formula	case	method	remark	result
oxygen-vacancy–hydrogen complex near the interface of an amorphous Al$_2$O$_3$ film on amorphous InGaZnO$_4$	within non-crystalline Al$_2$O$_3$, 0.4 Å from interface no. 2	HSE	one site in one model; includes a wider rearrangement of the stack; not checked against measurements	detachment energy of hydrogen as a free atom, with the charge state staying at +1 3.65 eV
O dangling bond (backed by one Si) with added H near the interface of SiO2 on Si(001) (model 4)	within non-crystalline SiO$_2$, 3.1 Å from interface no. 2	HSE	one site in one model; a lower structure may be missing; this method missed its lab check	E$_{bind}$ (isolated H atom reference, E$_F$ = E$_{VBM}$(Si), > 0 if bound) 4.55 eV; binding energy referenced to a single H atom in vacuum (Fermi level midway between the Si VBM and CBM, positive for exothermic binding) 3.98 eV; E$_b$ vs. free H atom (E$_F$ = E$_C$ of Si, positive if bound) 3.42 eV
an O vacancy with added H near the interface of amorphous Al2O3 on amorphous In3GaZn2O8	0.6 Å into the amorphous In3GaZn2O8 from interface 2	HISS	one site in one model; a lower structure may be missing; the passivant doesn't stay bonded at the defect; not checked against measurements	energy gain on capture of a free H atom (positive if bound), Fermi level at the a-In$_3$GaZn$_2$O$_8$ valence band maximum 5.33 eV; binding energy with respect to atomic H (positive = exothermic binding) at E$_F$ = E$_V$ + E$_g$/2 of amorphous In$_3$GaZn$_2$O$_8$ 3.74 eV
Sn_Ga-H complex near the a-HfO$_2$/a-InGaZnO$_4$ interface	within non-crystalline InGaZnO$_4$, 6.2 Å from interface no. 1	HSE	one site in one model; not checked against measurements	detachment energy of hydrogen as a free atom, with the charge state staying at +1 1.66 eV; energy gain on capture of a free H atom (positive if bound), Fermi level at the a-InGaZnO$_4$ valence band maximum 5.19 eV; binding energy with respect to atomic H (positive = exothermic binding) at E$_F$ = E$_V$ + E$_g$/2 of amorphous InGaZnO$_4$ 3.88 eV; detachment energy of hydrogen as a free atom when the Fermi level lies at the conduction band edge of amorphous InGaZnO$_4$ 2.57 eV
oxygen-vacancy–hydrogen complex near the interface of an amorphous Al$_2$O$_3$ film on amorphous InGaZn$_4$O$_7$	within non-crystalline Al$_2$O$_3$, 0.4 Å from interface no. 2	HISS	one site in one model; the passivant doesn't stay bonded at the defect; includes a wider rearrangement of the stack; not checked against measurements	detachment energy of hydrogen as a free atom, with the charge state staying at +1 3.91 eV
Si dangling bond (backed by two N and one O) with added H near the interface of SiO2 on Si3N4	within non-crystalline Si$_3$N$_4$, 0.7 Å from interface no. 2	r²SCAN	one site in one model; its depth differs with its charge; a lower structure may be missing; not checked against measurements	energy gain on capture of a free H atom (positive if bound), Fermi level at the a-Si$_3$N$_4$ valence band maximum 2.81 eV
N_O-H complex near the a-HfO$_2$/a-InGaZn$_4$O$_7$ interface	within non-crystalline InGaZn$_4$O$_7$, 2.7 Å from interface no. 1	r²SCAN	one site in one model; the passivant doesn't stay bonded at the defect; not checked against measurements	detachment energy of hydrogen as a free atom, with the charge state staying at +1 3.84 eV
an O vacancy with added H near the interface of amorphous SiO2 on amorphous InGaZnO4 (model 2)	1.3 Å into the amorphous InGaZnO4 from interface 2	HSE	one site in one model; a lower structure may be missing; the passivant doesn't stay bonded at the defect; its depth differs with its charge; not checked against measurements	energy gain on capture of a free H atom (positive if bound), Fermi level at the a-InGaZnO$_4$ valence band maximum 6.05 eV; binding energy with respect to atomic H (positive = exothermic binding) at E$_F$ = E$_V$ + E$_g$/2 of amorphous InGaZnO$_4$ 4.74 eV; detachment energy of hydrogen as a free atom when the Fermi level lies at the conduction band edge of amorphous InGaZnO$_4$ 3.43 eV